Calculated properties

According to DFT (r2SCAN), monoclinic ordered In0.6Ga0.4P0.4Sb0.6 (space group C2) (+1.6% biaxial strain in the (010) plane) has an atomic volume of 29.0 Å^3/atom.
At the DFT-PBEsol level, orthorhombic FeHfTi2 (space group Immm) shows an E_form of -0.20 eV atom⁻¹.
According to SevenNet-0 (machine-learned potential), monoclinic HgNa2S2Se2Sn (space group C2) has a G_VRH of 7.30 GPa, a Young's modulus (Voigt–Reuss–Hill average) of 20.06 GPa, a max. Γ phonon freq. (computed cell) of 316.8 1/cm, an enthalpy of mixing ΔH_mix from the I-4 end members Na2HgSnSe4 and Na2HgSnS4 of 1.282 meV atom⁻¹, a VRH Poisson's ratio of 0.375 and a polycrystalline longitudinal sound velocity of 2.989 km/s.
According to DFT (LDA), orthorhombic ordered LaAgZn0.5Hg0.5Ga2 (space group C222) has a near-Fermi-level density of states (DOS, window half-width ≈ 0.4 eV) of 0.426 states/eV per atom.